Calculated properties

We ran harmonic transition-state theory on optB88-vdW//rev-vdW-DF2 on H transfer from EtCp* to the Mo(110) surface to form cyclo[C(CH2CH2)CHCHCHCH]* and H* (remark: the same calculation in rev-vdW-DF2 missed its lab check on barriers) and found that its log10 of the forward rate constant in s⁻¹ (200 °C) is 6.2, its log10 of the forward rate constant in s⁻¹ (300 °C) is 7.2, its log10 of the forward rate constant in s⁻¹ (400 °C) is 8.0 and its log10 of the backward rate constant in s⁻¹ (300 °C, per site at unit coverages) is 3.0.